First-principles data

## 2H-AlN, W_Al, charge 0, spin 3/2, about Cs symmetry, nucleus: Al with 4 N at 1.88 to 1.89 Å, 3.23 Å from the atom with the most spin
r²SCAN on HSE06 geometries results
remark: the ground state is unsure; the isotropic part lacks core polarization
isotropic ²⁷Al hyperfine coupling a: 15.4 MHz
axial ²⁷Al hyperfine coupling b (A∥ = a + 2b): 1.12 MHz

## theta-Al2O3 (C2/m), N on O's site next to a vacancy of Al, charge 0, spin 1, on the Al site with 4 O at a mean 1.77 Å and the O site with 3 Al at a mean 1.83 Å, about Cs symmetry, nucleus: Al with 6 O at 1.84 to 2.02 Å, 2.64 Å from the atom with the most spin, mean of 2 alike
DD-PBE0 on HSE06 geometries results
remark: the isotropic part lacks core polarization
isotropic ²⁷Al hyperfine coupling a: 20.9 MHz
axial ²⁷Al hyperfine coupling b (A∥ = a + 2b): 2.22 MHz